At the transition-state theory on r2SCAN-D4//PBE0-D3(BJ) level, the gas-phase reaction SiH2I2 + H2O → SiHI2(OH) + H2 (remark: not checked against measurements; the barrier from the reactants' complex may be much higher) shows a log10 of the rate per molecule in s⁻¹ under 100 Pa of the co-reactant (200 °C) of -10.7, a log10 of the rate per molecule in s⁻¹ under 100 Pa of the co-reactant (300 °C) of -8.3 and a log10 of the rate per molecule in s⁻¹ under 100 Pa of the co-reactant (400 °C) of -6.7.
According to transition-state theory on ωB97M(2)//PBE0-D3(BJ), the gas-phase reaction HfEt4 + NH3 → HfEt3(NH2) + C2H6 (remark: not checked against measurements; the barrier from the reactants' complex may be much higher) has a log10 of the rate per molecule in s⁻¹ under 100 Pa of the co-reactant (200 °C) of -1.3, a log10 of the rate per molecule in s⁻¹ under 100 Pa of the co-reactant (300 °C) of -0.7 and a log10 of the rate per molecule in s⁻¹ under 100 Pa of the co-reactant (400 °C) of -0.3.
According to transition-state theory on CCSD(T)//PBE0-D3(BJ), the gas-phase reaction SnEt4 + H2S → SnEt3(SH) + C2H6 (remark: not checked against measurements; the barrier from the reactants' complex may be much higher) has a log10 of the rate per molecule in s⁻¹ under 100 Pa of the co-reactant (200 °C) of -13.6, a log10 of the rate per molecule in s⁻¹ under 100 Pa of the co-reactant (300 °C) of -10.7 and a log10 of the rate per molecule in s⁻¹ under 100 Pa of the co-reactant (400 °C) of -8.7.
At the transition-state theory on r2SCAN-D4//PBE0-D3(BJ) level, the gas-phase reaction SrCp2 + H2O → SrCp(OH) + CpH (remark: not checked against measurements; the saddle lies below the separated products; the barrier from the reactants' complex may be much higher) shows a log10 of the rate per molecule in s⁻¹ under 100 Pa of the co-reactant (200 °C) of 0.5, a log10 of the rate per molecule in s⁻¹ under 100 Pa of the co-reactant (300 °C) of 1.7 and a log10 of the rate per molecule in s⁻¹ under 100 Pa of the co-reactant (400 °C) of 2.6.
According to transition-state theory on ωB97M(2)//PBE0-D3(BJ), the gas-phase reaction InCp3 + H2O → InCp2(OH) + CpH (remark: not checked against measurements; the saddle lies below the separated products; the barrier from the reactants' complex may be much higher) has a log10 of the rate per molecule in s⁻¹ under 100 Pa of the co-reactant (200 °C) of -1.5, a log10 of the rate per molecule in s⁻¹ under 100 Pa of the co-reactant (300 °C) of -1.1 and a log10 of the rate per molecule in s⁻¹ under 100 Pa of the co-reactant (400 °C) of -0.7.
At the transition-state theory on ωB97M(2)//PBE0-D3(BJ) level, the gas-phase reaction HfCp2Me2 + H2O → HfCpMe2(OH) + CpH (remark: not checked against measurements; the barrier from the reactants' complex may be much higher) shows a log10 of the rate per molecule in s⁻¹ under 100 Pa of the co-reactant (200 °C) of -8.7, a log10 of the rate per molecule in s⁻¹ under 100 Pa of the co-reactant (300 °C) of -6.7 and a log10 of the rate per molecule in s⁻¹ under 100 Pa of the co-reactant (400 °C) of -5.3.
At the transition-state theory on ωB97M(2)//PBE0-D3(BJ) level, the gas-phase reaction ZrH4 + H2S → ZrH3(SH) + H2 (remark: not checked against measurements; the reactants first form a complex; the barrier from the reactants' complex may be much higher; at the collision or kT/h limit) shows a log10 of the rate per molecule in s⁻¹ under 100 Pa of the co-reactant (200 °C) of 6.9.
According to transition-state theory on ωB97M-V//PBE0-D3(BJ), the gas-phase reaction Ba(dmap)2 + H2O → Ba(OH)(dmap) + Hdmap (dmap: 1-dimethylamino-2-propoxo) (remark: not checked against measurements; the saddle lies below the separated products; the reactants first form a complex; the barrier from the reactants' complex may be much higher; at the collision or kT/h limit) has a log10 of the rate per molecule in s⁻¹ under 100 Pa of the co-reactant (400 °C) of 6.9.